We ran transition-state theory on r2SCAN+rVV10 on the reaction O-H* + HfCpCl3 → O-HfCl3* + CpH (HfCpCl3 = trichloro(cyclopentadienyl)hafnium) at a full inhibitor layer of aniline (bound by aniline + OH* → C6H6N* + H2O; 4.2 per nm²), less one molecule per cell, on a-HfO₂ (6.7 OH/nm²) (1.19 nm² cell, gas at 10 Pa) (remark: not checked against measurements; one patch of a glass that a learned potential made; with estimated vibrations) and found that its lg(A/s⁻¹) for the forward reaction of the adsorbed reactant, T = 250 °C is 12.0 and its log10[k(250 °C)/s⁻¹] for the adsorbed precursor state reacting is -0.7.
We ran transition-state theory on r2SCAN+rVV10 on the reaction [C4H9S]* + AlEt3 → Et* + [C4H9S]AlEt2 (AlEt3 = triethylaluminium) at a full inhibitor layer of butanethiol (bound by BuSH → C4H9S* + ½ H2; 5.7 per nm²), less one molecule per cell, on pristine Ru(0001) (1.57 nm² cell, gas at 10 Pa) (remark: not checked against measurements; with estimated vibrations) and found that its Ea for desorption of the gaseous product (Arrhenius, 250 °C) is 0.93 eV, its log10 of the pre-exponential of the product desorption step in s⁻¹ at 250 °C is 20.3 and its log10 of the rate coefficient for desorption of the gaseous product in s⁻¹ at 250 °C is 11.3.
We ran HSE06-D3(BJ)//r2SCAN+rVV10 on the reaction Ru(PhEt)* + H2 → RuH(PhEt·H)* on amorphous MoO3 with 4.1 OH per nm² (a model of molybdenum's native oxide), carrying the product of Ru(PhEt)(Et-chd) → Ru(PhEt)* + Et-chd (1.46 nm² cell) (remark: not checked against measurements; one patch of a glass that a learned potential made; the precursor's own reaction is doubtful) and found that its energy of the adsorbed products relative to the separated reactants is -0.39 eV.
We ran transition-state theory on rev-vdW-DF2//r2SCAN+rVV10 on H2 adsorbed on amorphous TiO₂ with 4.1 OH nm⁻² after the reaction O-H* + MoO₂Br₂ → O-MoO₂Br* + HBr (1.46 nm² cell) (remark: not checked against measurements; one patch of a glass that a learned potential made; the precursor's own reaction is doubtful) and found that its log10(k_des/s⁻¹) for molecular desorption at 150 °C is 12.6, its log10(k_des/s⁻¹) for molecular desorption at 250 °C is 12.6, its log10(k_des/s⁻¹) for molecular desorption at 350 °C is 12.5 and its log10(k_des/s⁻¹) for molecular desorption at 450 °C is 12.5.
When tricarbonyl(trimethylenemethane)ruthenium adsorbed on pristine Rh(111) (0.99 nm² cell, gas at 10 Pa) is calculated with transition-state theory on optB88-vdW//r2SCAN+rVV10 (remark: not checked against measurements; its electronic state is in doubt; r2SCAN+rVV10's magnetism here may be an artefact), the common logarithm of the fraction of sites occupied by the intact molecule at equilibrium at 250 °C, disregarding reactions is 0.0.
We ran RPBE//r2SCAN+rVV10 on the reaction Mn(EtCp)2 → Mn(EtCp)* + EtCp* (Mn(EtCp)2 = bis(ethylcyclopentadienyl)manganese) on pristine Cu(111) (0.88 nm² cell) (remark: not checked against measurements; the gas's spin state is unsure) and found that its energy of the adsorbed products relative to the separated reactants is 0.50 eV.
When the reaction ZrCp(NMe2)3 → Zr(NMe2)3* + C5H5* (ZrCp(NMe2)3 = (cyclopentadienyl)tris(dimethylamido)zirconium) on TiN (100), bare (1.16 nm² cell) is calculated with optB88-vdW//r2SCAN+rVV10 (remark: r2SCAN+rVV10 missed its lab check on barriers; from a constrained structure, not a true saddle), the TS energy relative to separated reactants is -1.17 eV.
When the reaction N-H* + Ru(tmm)(CO)3 → N-Ru(CO)3(tmm·H)* (Ru(tmm)(CO)3 = tricarbonyl(trimethylenemethane)ruthenium) at a full inhibitor layer of pinacolborane (bound by HBpin + H* → BC6H12O2* + H2; 1.7 per nm²), less one molecule per cell, on amorphous Si₃N₄ surface with 4.3 NH₂ nm⁻² and 4.3 NH nm⁻² (1.16 nm² cell) is calculated with r2SCAN+rVV10 (remark: one patch of a glass that a learned potential made; the slab has a lower form), the transition-state H–C distance (reacting atoms) is 2.22 angstrom, the transition-state Ru–N distance (reacting atoms) is 2.99 angstrom, the transition-state N–H distance (reacting atoms) is 1.01 angstrom and the transition-state Ru–C distance (reacting atoms) is 3.10 angstrom.
When tricarbonyl(cycloheptatriene)molybdenum adsorbed on w-CoO(0001) with a bridging OH density of 5.7 × 10¹⁴ cm⁻² (Co native oxide model) (1.40 nm² cell) is calculated with optB88-vdW//r2SCAN+rVV10 (remark: not checked against measurements; includes a rearrangement of the surface; the adsorbed molecule has a nearly broken bond; this method nearly closes the oxide's gap), the energy of molecular adsorption, with negative values meaning bound is -1.44 eV.
When the reaction O-[C3H9Si]* + MoCl5 → O-MoCl4* + [C3H9Si]Cl at a full inhibitor layer of (dimethylamino)trimethylsilane (bound by SiMe3(NMe2) + H* → SiC3H9* + C2H7N; 2.5 per nm²), less one molecule per cell, on hydroxylated α-cristobalite SiO₂(101) (4.9 single silanols/nm²) (1.63 nm² cell) is calculated with HSE06-D3(BJ)//r2SCAN+rVV10 (remark: not checked against measurements), the energy of the adsorbed products relative to the separated reactants is -0.14 eV and the E(separated products) − E(separated reactants) is -0.38 eV.
We ran transition-state theory on optB88-vdW//r2SCAN+rVV10 on the reaction MoCl5 → MoCl4* + Cl* at a full inhibitor layer of phenylphosphonic acid (bound by PhPO3H2 → PC6H6O3* + ½ H2; 2.0 per nm²) on pristine Mo(110) (1.54 nm² cell, gas at 10 Pa) (remark: not checked against measurements; each molecule is taken to wait as the bound ion; from a constrained structure, not a true saddle; the adsorbed precursor is ionized, so this holds only at about one per cell; the inhibitors move aside, over an unknown barrier; with estimated vibrations) and found that its Arrhenius activation energy for reaction from the adsorbed state (400 °C) is 1.22 eV and its log10[k(400 °C)/s⁻¹] for the adsorbed precursor state reacting is 2.8.
We ran transition-state theory on rev-vdW-DF2//r2SCAN+rVV10 on the reaction O-[C4H12NSi]* + Mo(NtBu)2(NMe2)2 → O-Mo(NtBu)2(NMe2)* + [C4H12NSi]NMe2 (Mo(NtBu)2(NMe2)2 = bis(tert-butylimido)bis(dimethylamido)molybdenum) at a full inhibitor layer of bis(dimethylamino)dimethylsilane (bound by SiMe2(NMe2)2 + H* → SiC4H12N* + C2H7N; 1.8 per nm²), less one molecule per cell, on a-Al₂O₃ (7.2 OH/nm²) (1.11 nm² cell, gas at 10 Pa) (remark: not checked against measurements; an unconfirmed saddle; crowded by its periodic images; one patch of a glass that a learned potential made; other bonds change too; the slab has a lower form; with estimated vibrations) and found that its lg(r_net / s⁻¹) per site, competing pathways excluded, T = 150 °C is -15.2, its lg(r_net / s⁻¹) per site, competing pathways excluded, T = 250 °C is -13.5 and its lg(r_net / s⁻¹) per site, competing pathways excluded, T = 350 °C is -12.4.
When the reaction Mo(cht)(CO)3 → Mo(cht)(CO)2* + CO* (Mo(cht)(CO)3 = tricarbonyl(cycloheptatriene)molybdenum) on pristine cubic TaN(100), distorted (1.54 nm² cell) is calculated with r2SCAN+rVV10 (remark: this method missed its lab check on barriers; a structure isn't fully relaxed; the ideal slab's distortion is peculiar to this cell), the TS energy relative to separated reactants is -2.15 eV.
When the reaction O-H* + Zr(NMe2)4 → O-Zr(NMe2)3* + HNMe2 (Zr(NMe2)4 = tetrakis(dimethylamido)zirconium) at a full inhibitor layer of aniline (bound by aniline + OH* → C6H6N* + H2O; 2.3 per nm²), less one molecule per cell, on monoclinic ZrO₂(-111), hydroxylated (4.5 bridging OH per nm²) (1.33 nm² cell) is calculated with rev-vdW-DF2//r2SCAN+rVV10 (remark: not checked against measurements; other bonds change too), the TS energy relative to separated reactants is -1.61 eV, the activation energy from the adsorbed state is -0.02 eV, the ETS(inhibited) − ETS(uninhibited), each at its best site is 0.39 eV, the energy of the adsorbed products relative to the separated reactants is -1.79 eV and the E(separated products) − E(separated reactants) is -1.96 eV.
We ran r2SCAN+rVV10 on the reaction HfCl4 → HfCl3* + Cl* at a full inhibitor layer of butanethiol (bound by BuSH + OH* → C4H9S* + H2O; 5.8 per nm²), less one molecule per cell, on hexagonal La₂O₃(0001) surface with a hydroxyl density of 10.0 OH/nm² (1.20 nm² cell) (remark: other bonds change too; the inhibitors move aside, over an unknown barrier; the slab has a lower form; the surface has many forms, and lower ones may exist) and found that its net Bader charge of the reacting La atom at the TS is 2.10 e, its net Bader charge of the reacting O atom at the TS is -1.31 e, its net Bader charge of the reacting Hf atom at the TS is 2.45 e and its net Bader charge of the reacting Cl atom at the TS is -0.74 e.
We ran transition-state theory on r2SCAN+rVV10 on the reaction [C5H7O2]* + HfCl4 → Cl* + [C5H7O2]HfCl3* at a full inhibitor layer of acetylacetone (enol) (bound by Hacac + OH* → C5H7O2* + H2O; 2.8 per nm²), less one molecule per cell, on native copper oxide modeled as Cu₂O(100) with 5.6 bridging OH nm⁻² (1.43 nm² cell, gas at 10 Pa) (remark: not checked against measurements; from a constrained structure, not a true saddle; in the adsorbed product the ligand only bridges to the surface; no saddle was found; the product can fall back, so it assumes a further step that takes 1 s; with estimated vibrations) and found that its lg(r_net / s⁻¹) per site, competing pathways excluded, T = 150 °C is -2.8, its lg(r_net / s⁻¹) per site, competing pathways excluded, T = 250 °C is -2.2 and its lg(r_net / s⁻¹) per site, competing pathways excluded, T = 350 °C is -1.9.
We ran r2SCAN+rVV10 on the reaction [C2H3O2]* + WF6 → F* + [C2H3O2]WF5* at a full inhibitor layer of acetic acid (bound by AcOH → C2H3O2* + ½ H2; 7.4 per nm²), less one molecule per cell, on pristine W(110) (1.48 nm² cell) (remark: an unconfirmed saddle) and found that its net Bader charge of the reacting O atom at the TS is -1.20 e and its net Bader charge of the reacting F atom at the TS is -0.72 e.